Computed values

With BEEF-vdW on rescaled rev-vdW-DF2 geometries, we obtain for a single Si-for-Ir substitution in the uppermost atomic plane of Ir(111) (remark: the same calculation in rev-vdW-DF2 missed its lab check on pure metals) a substitution energy (Si taken from solid Si, Ir returned to solid Ir) of -0.98 eV and a segregation energy (from the like site 4.4 Å deep, negative if this site is favored) of -0.74 eV.